[r²SCAN with semicore states] amorphous InGaZnO4, O atom (bonded to 2 In and 1 Zn at 1.88 to 2.09 Å), defect-free, quenched sample 2 (remark: such values missed their lab check; a learned potential made the glass): ¹⁷O QCC (C_Q) = 5.31 MHz